First-principles data

## inverse spinel Cd$_2$SnO$_4$ in Imma
HSE06 hybrid DFT results
computed smallest direct gap: 1.897 eV